Calculated properties

When K2HfH2F4 (Amm2) is calculated with DFT (r2SCAN), the mean nearest-neighbour (NN) separation for fluorine is 2.116 Å.